Simulation summary

Crystal & Space group & System & Theory & Result \\
\hline
C8H8N2O & P-1 & - & r²SCAN+rVV10 & energy separation between the two highest valence bands 0.15 eV \\
CaIr$_{12}$B$_{6}$ & R-3m & - & DFT-r2SCAN & electric field gradient (EFG) V$_{zz}$ at calcium nuclei -2.31 ×10²¹ V/m²; η$_{Q}$(Ca) 0.00; Ca quadrupolar coupling magnitude 2.28 MHz; highest zero-field quadrupole resonance frequency of the Ca nuclei 0.488 MHz; electric field gradient (EFG) V$_{zz}$ at boron nuclei -0.59 ×10²¹ V/m²; η$_{Q}$(B) 0.85 \\
PuNi$_{5}$ & P6/mmm & - & DFT-r2SCAN & formation energy per atom -0.22 eV per atom \\
SrNiSn4 & Cmcm & - & DFT-r2SCAN & volume-normalized absorption cross section of a small nanosphere in water (400–700 nm) 15 μm²/μm³; volume-normalized absorption cross section of a small nanosphere in water (700–1350 nm) 3.4 μm²/μm³ \\
Cu$_{3}$SnSeS$_{3}$ & Cm & 119Sn Mössbauer effect & DFT-r2SCAN & Sn isomer shift δ (vs. CaSnO$_{3}$ or SnO$_{2}$) 1.74 mm/s; nuclear quadrupole splitting of Sn 0.09 mm/s; electric field gradient (EFG) V$_{zz}$ at tin nuclei -1.00 ×10²¹ V/m²; η$_{Q}$(Sn) 0.41 \\
SrPuO$_{2}$Cl & P2$_{1}$/m & - & DFT-r2SCAN & Pu spin moment magnitude (with SOC) 3.96 Bohr magnetons; total spin mag. moment incl. SO coupling 4.86 μB per formula unit \\
BaSrMnTe$_{3}$ & Pnma & - & r²SCAN+rVV10 & mean Ba Bader volume 28.4 Å^3; mean Sr Bader volume 21.2 Å^3; mean Mn Bader volume 16.1 Å^3; mean Te Bader volume 47.2 Å^3 \\
Hf$_{4}$Ni$_{3}$Ir & Pmm2 & - & DFT-r2SCAN & 5d orbital population per Hf atom (occupied states) 3.1; barycentre of the filled part of the Hf 5d band referenced to the Fermi energy -2.57 eV; 3d orbital population per Ni atom (occupied states) 8.8; barycentre of the filled part of the Ni 3d band referenced to the Fermi energy -2.32 eV; 5d orbital population per Ir atom (occupied states) 8.0; barycentre of the filled part of the Ir 5d band referenced to the Fermi energy -3.47 eV \\